DFT results

[GGA-PBE] gallium(III) arsenide: ΔE relative to the NiAs-type structure = -352.8 meV atom⁻¹